[LAK on r2SCAN geometries] a-InGaZnO (In:Ga:Zn = 2:1:2), O atom (bonded to 3 In and 1 Zn at 2.04 to 2.23 Å), defect-free, quenched sample 2 (remark: such values missed their lab check; a learned potential made the glass): NQCC C_Q for ¹⁷O = 2.79 MHz
[LAK on r2SCAN geometries] a-InGaZnO (In:Ga:Zn = 1:1:4), Zn atom (bonded to 4 O; 3.83 Å from the defect) at interstitial H (charge -1; as a hydroxyl; nearest metals Zn at 2.4 Å, Zn at 2.5 Å, Ga at 2.5 Å, Ga at 2.8 Å and In at 3.2 Å) (remark: such values missed their lab check; a learned potential made the glass; it may ionize in a larger cell; metals trap two of the electrons, and in HSE06 such forms are almost never as stable as charge +1; includes a lasting rearrangement of the glass; the sign means little, as η is near 1): ⁶⁷Zn quadrupole coupling constant (C_Q) = 24.5 MHz
[rev-vdW-DF2] Hf(HN(CH3)2)(NH2)Cp adsorbed on Hf/N-terminated HfN(100) (remark: the program warned about an electronic state): minimum bond length from adsorbed-species hafnium to surface nitrogen = 2.16 Å, minimum Hf-Hf bond length between adsorbate and surface = 3.08 Å, minimum bond length from adsorbed-species carbon to surface hafnium = 2.59 Å, minimum bond length from adsorbed-species hydrogen to surface hafnium = 2.29 Å, minimum bond length from adsorbed-species nitrogen to surface hafnium = 2.29 Å, longest Hf–N bond in the adsorbed species = 2.52 Å
[transition-state theory on optB88-vdW//r2SCAN+rVV10] bare Mo(110), H2 adsorbed on a full inhibitor layer of pyrrole (bound by pyrrole → C4H4N* + ½ H2; 4.6 per nm²), 1.54 nm² cell, gas at 10 Pa (remark: r2SCAN+rVV10 missed its lab check on layers' densities and losses): log10 θeq of the intact molecule at 250 °C, neglecting reactions = -7.5
[HSE06 on r2SCAN geometries] amorphous InGaO_x (In/Ga = 1/2), Ga atom (bonded to 4 O; 2.46 Å from the defect) at interstitial H (charge +1; as a hydroxyl; nearest metals Ga at 2.4 Å, Ga at 2.5 Å, In at 2.6 Å, In at 2.9 Å and In at 3.1 Å) (remark: such values missed their lab check; a learned potential made the glass): C_Q (e²qQ/h) of ⁷¹Ga = 8.2 MHz
[RPBE//rev-vdW-DF2] the reaction SiF3* → SiF2* + F* on Si-terminated TaSi2(10-12) (remark: not checked against measurements): reaction energy for separately adsorbed reactants and products = 0.38 eV
[binary-encounter-Bethe (BEB) theory on Hartree-Fock orbitals with an ωB97M-V threshold] gaseous GeH2(NMe2)2, name: bis(dimethylamino)germane (remark: not checked against measurements): Maxwellian electron-impact ionization rate coefficient at Te = 2 eV = 6e-16 m³/s, Maxwellian electron-impact ionization rate coefficient at Te = 3 eV = 4.1e-15 m³/s, Maxwellian electron-impact ionization rate coefficient at Te = 5 eV = 2.5e-14 m³/s, Maxwellian electron-impact ionization rate coefficient at Te = 10 eV = 1.3e-13 m³/s
[rev-vdW-DF2] Si-terminated MoSi2(10-11) slab (hexagonal bulk structure) with MoOI adsorbed: minimum Mo-Mo bond length between adsorbate and surface = 2.40 Å, minimum bond length from adsorbed-species molybdenum to surface silicon = 2.41 Å, minimum bond length from adsorbed-species iodine to surface silicon = 2.88 Å, minimum bond length from adsorbed-species oxygen to surface silicon = 1.70 Å, minimum bond length from adsorbed-species oxygen to surface molybdenum = 2.17 Å, Mo–I bond length in the adsorbate = 2.79 Å
[DD-RSH-CAM] beta-carborundum, Li_C defect: d_min(Li–C), q = 0 = 1.93 Å, off-center distance of the Li dopant, charge state 0 = 1.65 Å, d_min(Li–C), q = -1 = 2.01 Å, off-center distance of the Li dopant, charge state -1 = 1.48 Å
[r2SCAN+rVV10] ZnTe (zinc telluride) (space group F-43m, No. 216), Ag_Zn defect: number of unpaired electrons in the 0 charge state = 1, number of unpaired electrons in the -1 charge state = 0.0, local magnetic moment on the Ag atom in charge state 0, within its PAW sphere = 0.07 μ_B
[r²SCAN] amorphous InZnO_x (In/Zn = 1/2), In atom (neighbours O at 2.00, 2.03, 2.08 and 2.19 Å; nearest metal Zn at 2.82 Å; 2.39 Å from the defect) at an O vacancy (charge +2; the missing O was bonded to 4 In; nearest metals In at 2.4 Å, In at 2.4 Å, In at 2.5 Å, In at 2.7 Å and Zn at 3.0 Å) (remark: such values missed their lab check, which had only other elements; a learned potential made the glass; the structure isn't a minimum in HSE06): ¹¹⁵In quadrupolar coupling constant C_Q = 351 MHz, quadrupole asymmetry parameter η = 0.46
[B2GP-PLYP-D3(BJ)//ωB97X-D3(BJ)] gas-phase dissociation ZnCl(StBu) → ZnCl + StBu (remark: not checked against measurements): bond dissociation energy D_0 = 3.38 eV